[r2SCAN] ordered Sn0.75Ge0.25SSe, Cl at the S position (Cl_S) (site 3 of 4) in a sheet, site fraction 1/12 (remark: doubtful): work function = 5.37 eV
[MACE-MPA-0 (machine-learned potential)] Cr2NRh (#187), neutral Cr vacancy (V_Cr), 36-atom supercell, elemental reference states: formation energy = 1.43 eV
[SOGGA] WNiAl (Cmmm), (100) surface, 8.1 Å film: density of states within about 0.2 eV of the Fermi level = 0.903 states/eV per atom
[LDA] Sc2Cu2Sn (P4/mbm), (100) surface, 3.5 Å film (remark: doubtful: it includes the strain energy of another functional's geometry): surface energy = 1.62 J/m²
[SCAN] AlGa4Ir (#140): density of states within about 0.4 eV of the Fermi level = 0.342 states/eV per atom
[r2SCAN] CuNb2Si2 (#71): lattice constant a = 3.693 Å, lattice constant b = 5.152 Å, lattice constant c = 7.622 Å, density = 6.996 g/cm³, mean distance to the nearest neighbour = 2.454 Å, shortest distance between two atoms = 2.307 Å
[HSE06+D3] Cl2HLa (#63): lattice constant a = 4.028 Å, lattice constant c = 13.17 Å, density = 3.783 g/cm³, mean distance to the nearest neighbour = 2.623 Å, mean distance from H to its 3 nearest neighbours = 2.326 Å
[HSE06+D3(BJ)] Pt3Se10Zr2 (#12) (remark: doubtful: it includes the strain energy of another functional's geometry): formation energy = -0.85 eV per atom
[LDA] chalcopyrite CdSiAs2 (I-42d), Mo substituting for Cd, 25% Mo: calculated gap between filled and empty levels = 0.000 eV
[HSE06] AuSbSrTe3 (#11), (0 1 0) face, film 6.6 angstroms in thickness: mean distance to the nearest neighbour = 2.827 Å, distance between the film's outermost nuclei = 5.096 Å, shortest distance between two atoms = 2.655 Å
[HISS] Mn2SnS6 (C2/m): magnetic moment = 0.67 μB per atom
[PBEsol] AlIn2NP2 (#44), (0 1 0) face, film 9.8 angstroms in thickness: electron affinity = 4.45 eV
[PBEsol] AgSn5 (#65), (1 0 0) face, film 7.5 angstroms in thickness: work function = 4.04 eV
[HISS] F6LiV (#12), (0 1 0) face, film 10.8 angstroms in thickness: calculated band gap = 5.42 eV
[r2SCAN+rVV10] ordered Sn0.0625Ge0.9375 (#38), neutral Ge vacancy (V_Ge) (site 9 of 11), 32-atom supercell, Sn-rich conditions (remark: doubtful: it includes the strain energy of another functional's geometry): formation energy = 2.78 eV
[PBEsol] Nb3Se8W, neutral antisite W on the Nb sublattice (W_Nb) (site 3 of 3) in a sheet, 36-atom supercell, elemental reference states: formation energy = 0.93 eV